First-principles data

When a (001) thin film of Fe₄Zn₃ (parent-cubic {100} orientation, thickness of about 10 Å, with replacement of the outermost zinc by indium) is calculated with DFT-PBEsol, the total magnetic moment per atom is 1.21 μB/atom.
When the (110) surface of WRh (space group P4/mmm) (11.6 Å film) is calculated with DFT-PBEsol, the density of electronic states g(E) within roughly 0.2 eV on either side of the Fermi level is 0.798 states/eV per atom.
When HfZrTiSe₆ (space group Cm, No. 8) is calculated with MS-B86bl (remark: doubtful: it includes the strain energy of another functional's geometry), the excess enthalpy over a mechanical mixture of C2/m Zr₂TiSe₆ and C2/m Hf₂TiSe₆ is 0.100 meV/atom.
We ran DFT (r2SCAN) on a substitutional Mn impurity at the Cu site (site 6 of 7) in Ni₅Cu₇ (space group P3m1, No. 156) (4.76% Mn substitution) and found that its density of electronic states g(E) within roughly 0.4 eV on either side of the Fermi level is 0.720 states/eV per atom, its total spin moment ms of the cell is 13.29 μB and its largest local magnetic moment (spin contribution) is 3.865 μB.
We ran hybrid DFT (HSE06) on Cs2CdPb (space group Cmcm) and found that its calculated band-gap energy is 0.56 eV.
We ran r2SCAN+rVV10 on Bi substituting for Ti (6-fold site) in Ti3AlN2 (space group P63/mmc) (1 in 24) and found that its density of electronic states g(E) within roughly 0.4 eV on either side of the Fermi level is 0.462 states/eV per atom.
When a substitutional Hg impurity at the Zn site in Ti₃WZn₂ (space group P4/mmm, No. 123) (1/8 substitution) is calculated with DFT (r2SCAN), the density of electronic states g(E) within roughly 0.4 eV on either side of the Fermi level is 0.815 states/eV per atom.
We ran rMS-RPBEl on the (010) surface of CuPdBiSe3 (space group P212121) (7.9 Å film) and found that its calculated band-gap energy is 0.37 eV.
We ran r2SCAN+D3(BJ) on Ni₂TeSe₃ (space group C2/m, No. 12) and found that its mean interatomic distance between tellurium and its 3 nearest neighbouring atoms is 2.545 Å.
When the (10-11) surface of SrMg2P2O8 (space group P-3) (3.9 Å film) is calculated with HSE12s, the electron affinity is 2.06 eV.
When a neutral vacancy on the Se sublattice in Pb₅SSe₂Te₂ (space group C2/m, No. 12) (30-atom host supercell) is calculated with GW (G0W0@r2SCAN), the calculated largest gap near EF is 0.950 eV and the calculated energy gap between occupied and unoccupied states is 0.950 eV.
We ran DFT-PBEsol on Y₆MnAs₂(101̄0) surface (space group P6̄2m, No. 189) (6.7 Å slab) (remark: doubtful) and found that its degree of spin polarisation around EF is 23.80 %.
When Pd₈Si₂P (space group C2/m, No. 12) is calculated with DFT-PBEsol, the volume per atom is 14.0 Å³/atom.
When Y₂NiN₂(110) surface (space group I4/mmm, No. 139) (9.7 Å slab) is calculated with DFT (LDA) (remark: doubtful: it includes the strain energy of another functional's geometry), the surface formation energy is 1.32 J/m2.
When a sheet of Zr3VTe8 (space group R-3m) (2 layers) is calculated with DFT (LDA), the total magnetic moment per atom is 0.13 μB/atom.
We ran OFR2 on Ti₃Mo₂Si₃C₈ (space group P3m1, No. 156) and found that its density of electronic states g(E) within roughly 0.4 eV on either side of the Fermi level is 0.342 states/eV per atom.
When K2MoCl4Br2 (space group C2/m) is calculated with HISS, the largest local magnetic moment (spin contribution) is 1.550 μB.
We ran DFT (r2SCAN) on Zr3NbAl12 (space group P4mm) and found that its density of electronic states g(E) within roughly 0.4 eV on either side of the Fermi level is 0.276 states/eV per atom.
When Cd₂SeTe (space group P4/nmm, No. 129) is calculated with PBEsol+D3(BJ), the calculated band-gap energy is 0.00 eV.
When a substitutional B impurity at the C site in Nb₃SiC (space group Cmcm, No. 63) (1/6 substitution) is calculated with SG4, the density of electronic states g(E) within roughly 0.4 eV on either side of the Fermi level is 0.420 states/eV per atom.
We ran DFT (LDA) on Ni4Ag3In3 (space group P-3m1) and found that its density of electronic states g(E) within roughly 0.4 eV on either side of the Fermi level is 0.588 states/eV per atom.
When a neutral Se self-interstitial in Zn₆S₅Se (space group C2, No. 5) (36-atom host supercell) is calculated with DD-r2SCANH, the calculated largest gap near EF is 3.074 eV and the calculated energy gap between occupied and unoccupied states is 3.074 eV.
When BaZnO₂(010) surface (space group Pna2₁, No. 33) (3.7 Å slab) is calculated with DFT (r2SCAN), the ionization potential is 3.67 eV.
We ran DFT-PBEsol on PtSnSe (space group Pca2₁, No. 29) and found that its Debye temperature (elastic) is 288.3 K.